Within r²SCAN, spinel AgIn5S8 is found to have a density of 4.84 g/cm^3, an energy above the lowest-energy combination of other phases of -13 meV per atom and a cohesive energy (E_coh) of 3.46 eV/atom. As measured, AgIn5S8 (spinel, Fd-3m) has a density of 4.85 g/cm³ (experimental, not X-ray).